According to rev-vdW-DF2, the band of the C-C stretch of CH3 bonded to C (mixed with the skeletal bend at C bonded to three C and Hf; 2 modes per cell) at the reacting site after the step O-H* + Hf(MeCp)2Me(OMe) → O-Hf(MeCp)2Me* + MeOH on α-cristobalite SiO2(101) with 4.9 single silanols per nm² (1.6 nm² cell) (remark: such values missed their lab check in r2SCAN+rVV10; the product may have lower forms) has an intensity-weighted average harmonic wavenumber of 627 cm^-1.
According to r2SCAN, a Ti–H defect pair (Ti(Hf)–H(i)) in ferroelectric orthorhombic HfO2 (charge -2, C1 symmetry, local vibrational mode: the highest of 3) has a harmonic vibrational wavenumber of 1580 cm^-1 and an ω_harm (defect H → D) of 1128 cm^-1.